Calculated properties

crystal, space group, case, theory, "theoretical direct gap Eg,dir [eV]"
CdCN2, R-3m, +2.4% shear strain between [11-20] and [1-100], r2SCAN meta-GGA, 2.762